First-principles data

trigonal Y2Pt3AuAl2 (No. 156) / r²SCAN+rVV10 / E_f -1.1 eV per atom
InGaSe3 (P63/mmc) / MACE-MPA-0 (machine-learned potential) / E_f -0.4 eV per atom
trigonal MgGeN2 (No. 156) / GGA-PBEsol / E_f -0.5 eV per atom
rhombohedral K2AgYI6 (No. 146) / WC (remark: doubtful: it includes the strain energy of another functional's geometry) / E_f -1.6 eV per atom